formula & case & theory & remark & out-of-plane electric field E_z inside the film (negative if antiparallel to P) [MV/cm] \\
\hline
wurtzite Al0.67Sc0.33N(0001) thin-film capacitor with its top and bottom Mo(110) electrodes shorted together & 8 cation planes thick, ordered alloy with zigzag chains of the rarer cation, bcc Mo strained to fit the film, single domain, with Si in place of all the outermost cations at its top interface, polarized toward the top interface & LDA on r²SCAN+rVV10 geometries & not checked against measurements & 5.1 \\
(001)-oriented polar orthorhombic Hf0.5Zr0.5O2 (space group Pca2_1) between short-circuited (110)-oriented molybdenum electrodes & 8 cation planes thick, ordered alloy, bcc Mo strained to fit the film, abrupt single-domain model, polarization counted from cubic fluorite, with Nb in place of all the outermost cations and 1/2 O added for each outermost cation at its top interface, polarized toward the top interface & RPBE on r²SCAN+rVV10 geometries & not checked against measurements & 0.9 \\